DFT results

amorphous In-Ga oxide (In:Ga = 3:1), In atom (bonded to 6 O; 2.74 Å from the defect) at interstitial H (charge -1; as H on metal; nearest metals In at 1.8 Å, Ga at 2.1 Å, In at 2.7 Å, In at 2.9 Å and In at 3.3 Å) by HSE06 on r²SCAN geometries (remark: such values missed their lab check, which had only other elements; a learned potential made the glass; usually not the lowest form at this charge) => QCC C_Q for In-115 326 MHz
amorphous In-Zn oxide (In:Zn = 5:1), In atom (bonded to 5 O at 2.04 to 2.18 Å), defect-free, quenched sample 3 by LAK on r²SCAN geometries (remark: such values missed their lab check, which had only other elements; a learned potential made the glass) => QCC C_Q for In-115 109 MHz
amorphous In-Zn mixed oxide with a molar In-to-Zn ratio of 1:2, In atom (bonded to 6 O at 2.08 to 2.25 Å), defect-free, melt-quenched sample 5 by LAK on r²SCAN geometries (remark: such values missed their lab check, which had only other elements; a learned potential made the glass) => QCC C_Q for In-115 -154 MHz
amorphous 2:3:1 indium-gallium-zinc oxide, In atom (bonded to 6 O at 2.13 to 2.27 Å), defect-free, melt-quenched sample 5 by r²SCAN with semicore states (remark: such values missed their lab check, which had only other elements; a learned potential made the glass) => QCC C_Q for In-115 -104 MHz
amorphous 5:1:6 indium-gallium-zinc oxide, In atom (bonded to 6 O; 3.57 Å from the defect) at an O vacancy with one H 2.7 Å away (charge -1; as H on metal; the missing O was bonded to 1 In and 3 Zn; the metals nearest to the vacant site are Zn at 1.6 Å, Zn at 1.8 Å, In at 2.0 Å, Zn at 2.2 Å and Zn at 3.1 Å) by HSE06 on r²SCAN geometries (remark: such values missed their lab check, which had only other elements; a learned potential made the glass; it may ionize in a larger cell; metals trap two of the electrons, and in HSE06 such forms are almost never as stable as charge +1) => QCC C_Q for In-115 153 MHz
amorphous In-Zn oxide (In:Zn = 2:1), In atom (bonded to 5 O at 2.06 to 2.23 Å), defect-free, quenched sample 7 by r²SCAN with semicore states (remark: such values missed their lab check, which had only other elements; a learned potential made the glass) => QCC C_Q for In-115 -272 MHz
amorphous In-Ga oxide (In:Ga = 1:1), In atom (bonded to 5 O at 2.04 to 2.42 Å), defect-free, quenched sample 5 by r²SCAN with semicore states (remark: such values missed their lab check, which had only other elements; a learned potential made the glass) => QCC C_Q for In-115 -378 MHz
amorphous 4:1:1 indium-gallium-zinc oxide, In atom (bonded to 5 O; to 6 O without the defect; 2.85 Å from the defect) at an O vacancy with one H 2.6 Å away (charge -1; as H on metal; the missing O was bonded to 3 In and 1 Zn; the metals nearest to the vacant site are Ga at 1.7 Å, In at 1.7 Å, In at 2.5 Å, In at 2.9 Å and Zn at 3.2 Å) by LAK on r²SCAN geometries (remark: such values missed their lab check, which had only other elements; a learned potential made the glass; metals trap two of the electrons, and in HSE06 such forms are almost never as stable as charge +1) => QCC C_Q for In-115 283 MHz
amorphous 5:1:3 indium-gallium-zinc oxide, In atom (neighbours O at 2.09, 2.18, 2.27, 2.28 and 2.38 Å; H at 1.79 Å; nearest metal Zn at 2.95 Å; 1.79 Å from the defect) at an O vacancy with one H 3.0 Å away (charge -1; as H on metal; the missing O was bonded to 1 Ga and 2 Zn; the metals nearest to the vacant site are Ga at 1.6 Å, Zn at 1.7 Å, Zn at 2.0 Å, Zn at 3.0 Å and Zn at 3.2 Å) by HSE06 on r²SCAN geometries (remark: such values missed their lab check, which had only other elements; a learned potential made the glass; it may ionize in a larger cell; metals trap two of the electrons, and in HSE06 such forms are almost never as stable as charge +1) => QCC C_Q for In-115 -354 MHz, η_Q 0.61
amorphous phase of InGaZnO4 (3 K/ps quench), In atom (bonded to 6 O; 3.66 Å from the defect) at interstitial H (charge +1; as a hydroxyl; nearest metals Zn at 2.3 Å, Zn at 2.4 Å, Zn at 2.5 Å, Ga at 2.6 Å and In at 2.9 Å) by LAK on r²SCAN geometries (remark: such values missed their lab check, which had only other elements; a learned potential made the glass; includes a lasting rearrangement of the glass) => QCC C_Q for In-115 115 MHz
amorphous In-Ga-Zn oxide (In:Ga:Zn = 2:1:3), In atom (bonded to 6 O; 3.95 Å from the defect) at an O vacancy holding two H (charge +2; as one H on metal and a hydroxyl; the missing O was bonded to 1 Ga and 3 Zn; nearest metals Zn at 1.9 Å, Zn at 2.0 Å, Zn at 2.3 Å, Ga at 3.1 Å and Zn at 3.4 Å) by r2SCAN meta-GGA (remark: such values missed their lab check, which had only other elements; a learned potential made the glass) => QCC C_Q for In-115 243 MHz, η_Q 0.14
amorphous 3:2:1 indium-gallium-zinc oxide, In atom (bonded to 6 O at 2.07 to 2.35 Å), defect-free, melt-quenched sample 4 by r²SCAN with semicore states (remark: such values missed their lab check, which had only other elements; a learned potential made the glass) => QCC C_Q for In-115 227 MHz
amorphous In-Ga-Zn oxide (In:Ga:Zn = 4:2:3), In atom (bonded to 6 O; to 5 O without the defect; 2.79 Å from the defect) at interstitial H (charge -1; as a hydroxyl; nearest metals Zn at 2.4 Å, In at 2.7 Å, In at 2.8 Å, In at 2.8 Å and Ga at 3.4 Å) by LAK on r²SCAN geometries (remark: such values missed their lab check, which had only other elements; a learned potential made the glass; it may ionize in a larger cell; metals trap two of the electrons, and in HSE06 such forms are almost never as stable as charge +1; includes a lasting rearrangement of the glass) => QCC C_Q for In-115 -279 MHz
amorphous In-Ga mixed oxide with a molar In-to-Ga ratio of 1:5, In atom (bonded to 6 O; 2.81 Å from the defect) at interstitial H (charge -1; as H on metal; nearest metals Ga at 1.7 Å, In at 1.8 Å, Ga at 2.3 Å, In at 2.8 Å and Ga at 3.6 Å) by LAK on r²SCAN geometries (remark: such values missed their lab check, which had only other elements; a learned potential made the glass; usually not the lowest form at this charge) => QCC C_Q for In-115 236 MHz
amorphous In2O3, In atom (bonded to 7 O; 3.68 Å from the defect) at interstitial H (charge -1; as a hydroxyl; nearest metals In at 2.6 Å, In at 2.7 Å, In at 2.7 Å, In at 2.7 Å and In at 2.9 Å) by LAK on r²SCAN geometries (remark: such values missed their lab check, which had only other elements; a learned potential made the glass; it may ionize in a larger cell; metals trap two of the electrons, and in HSE06 such forms are almost never as stable as charge +1) => QCC C_Q for In-115 148 MHz
amorphous In-Ga mixed oxide with a molar In-to-Ga ratio of 2:1, In atom (bonded to 5 O; to 6 O without the defect; 2.23 Å from the defect) at an O vacancy (charge +2; the missing O was bonded to 2 In and 2 Ga; nearest metals In at 2.1 Å, Ga at 2.2 Å, In at 2.2 Å, Ga at 2.5 Å and Ga at 3.7 Å) by LAK on r²SCAN geometries (remark: such values missed their lab check, which had only other elements; a learned potential made the glass; the sign means little, as η is near 1) => QCC C_Q for In-115 256 MHz
amorphous In-Zn oxide (In:Zn = 1:1), In atom (bonded to 6 O; 3.88 Å from the defect) at an O vacancy with one H 4.1 Å away (charge -1; as H on metal; the missing O was bonded to 2 In and 2 Zn; the metals nearest to the vacant site are Zn at 1.6 Å, In at 1.8 Å, In at 2.5 Å, In at 3.1 Å and Zn at 3.3 Å) by r2SCAN meta-GGA (remark: such values missed their lab check, which had only other elements; a learned potential made the glass; metals trap two of the electrons, and in HSE06 such forms are almost never as stable as charge +1) => QCC C_Q for In-115 158 MHz, η_Q 0.45
amorphous 10:1:1 indium-gallium-zinc oxide, In atom (bonded to 5 O; 3.51 Å from the defect) at an O vacancy holding one H (charge -1; as H on metal; the missing O was bonded to 3 In and 1 Ga; nearest metals In at 1.8 Å, Ga at 1.9 Å, In at 2.4 Å, In at 2.8 Å and In at 3.4 Å) by r2SCAN meta-GGA (remark: such values missed their lab check, which had only other elements; a learned potential made the glass; it may ionize in a larger cell; metals trap two of the electrons, and in HSE06 such forms are almost never as stable as charge +1) => QCC C_Q for In-115 -146 MHz, η_Q 0.76
amorphous In-Ga-Zn oxide (In:Ga:Zn = 1:3:6), In atom (bonded to 5 O; 2.79 Å from the defect) at interstitial H (charge -1; as H on metal; nearest metals Zn at 1.7 Å, Ga at 1.9 Å, Ga at 2.8 Å, In at 2.8 Å and Zn at 2.9 Å) by r2SCAN meta-GGA (remark: such values missed their lab check, which had only other elements; a learned potential made the glass; usually not the lowest form at this charge) => QCC C_Q for In-115 -100 MHz, η_Q 0.73
amorphous In-Ga-Zn oxide (In:Ga:Zn = 3:1:1), In atom (bonded to 6 O at 2.09 to 2.27 Å), defect-free, quenched sample 5 by r²SCAN with semicore states (remark: such values missed their lab check, which had only other elements; a learned potential made the glass) => QCC C_Q for In-115 -236 MHz
amorphous In-Ga mixed oxide with a molar In-to-Ga ratio of 1:2, In atom (bonded to 5 O at 2.05 to 2.25 Å), defect-free, melt-quenched sample 4 by LAK on r²SCAN geometries (remark: such values missed their lab check, which had only other elements; a learned potential made the glass) => QCC C_Q for In-115 -154 MHz
amorphous 2:1:1 indium-gallium-zinc oxide, In atom (bonded to 6 O; 3.79 Å from the defect) at an O vacancy with one H 2.6 Å away (charge -1; as H on metal; the missing O was bonded to 1 In, 1 Ga and 2 Zn; the metals nearest to the vacant site are Ga at 1.6 Å, In at 1.7 Å, Zn at 2.2 Å, Zn at 2.3 Å and Zn at 3.6 Å) by r2SCAN meta-GGA (remark: such values missed their lab check, which had only other elements; a learned potential made the glass; metals trap two of the electrons, and in HSE06 such forms are almost never as stable as charge +1) => QCC C_Q for In-115 -160 MHz, η_Q 0.71
amorphous In-Ga-Zn oxide (In:Ga:Zn = 2:1:2), In atom (with a share of the trapped electrons; neighbours O at 2.17, 2.21, 2.28, 2.29 and 2.33 Å; nearest metal In at 2.84 Å; 3.04 Å from the defect) at interstitial H (charge -1; as a hydroxyl; nearest metals Zn at 2.5 Å, In at 2.7 Å, In at 2.8 Å, In at 3.0 Å and Zn at 3.1 Å) by HSE06 on r²SCAN geometries (remark: such values missed their lab check, which had only other elements; a learned potential made the glass; metals trap two of the electrons, and in HSE06 such forms are almost never as stable as charge +1; includes a lasting rearrangement of the glass) => QCC C_Q for In-115 -111 MHz, η_Q 0.45
amorphous 3:1:2 indium-gallium-zinc oxide, In atom (bonded to 5 O; 3.86 Å from the defect) at an O vacancy with one H 2.0 Å away (charge -1; as H on metal; the missing O was bonded to 3 In; the metals nearest to the vacant site are In at 1.7 Å, In at 1.7 Å, In at 2.2 Å, Ga at 3.6 Å and Ga at 3.6 Å) by LAK on r²SCAN geometries (remark: such values missed their lab check, which had only other elements; a learned potential made the glass; metals trap two of the electrons, and in HSE06 such forms are almost never as stable as charge +1) => QCC C_Q for In-115 238 MHz
amorphous 1:1:2 indium-gallium-zinc oxide, In atom (bonded to 5 O and 1 H; to 6 O without the defect; 2.02 Å from the defect) at an O vacancy with one H 4.3 Å away (charge -1; as H on metal; the missing O was bonded to 2 In and 2 Zn; the metals nearest to the vacant site are In at 1.7 Å, Zn at 1.9 Å, Zn at 2.0 Å, Zn at 2.6 Å and Zn at 3.3 Å) by r2SCAN meta-GGA (remark: such values missed their lab check, which had only other elements; a learned potential made the glass; it may ionize in a larger cell; metals trap two of the electrons, and in HSE06 such forms are almost never as stable as charge +1; includes a lasting rearrangement of the glass) => QCC C_Q for In-115 199 MHz, η_Q 0.79
amorphous 1:1:4 indium-gallium-zinc oxide, In atom (bonded to 6 O; 3.90 Å from the defect) at an O vacancy (charge +2; the missing O was bonded to 1 In and 3 Zn; nearest metals Zn at 1.8 Å, Zn at 2.0 Å, Zn at 2.2 Å, In at 2.4 Å and Ga at 3.5 Å) by LAK on r²SCAN geometries (remark: such values missed their lab check, which had only other elements; a learned potential made the glass; the sign means little, as η is near 1) => QCC C_Q for In-115 149 MHz
amorphous 1:2:1 indium-gallium-zinc oxide, In atom (with a share of the trapped electrons; neighbours O at 2.16, 2.24, 2.26, 2.48 and 2.49 Å; nearest metal Ga at 2.72 Å; 2.92 Å from the defect) at interstitial H (charge -1; as a hydroxyl; nearest metals Ga at 2.3 Å, Ga at 2.4 Å, In at 2.5 Å, Ga at 2.6 Å and In at 2.9 Å) by r2SCAN meta-GGA (remark: such values missed their lab check, which had only other elements; a learned potential made the glass; metals trap two of the electrons, and in HSE06 such forms are almost never as stable as charge +1; includes a lasting rearrangement of the glass) => QCC C_Q for In-115 -262 MHz, η_Q 0.21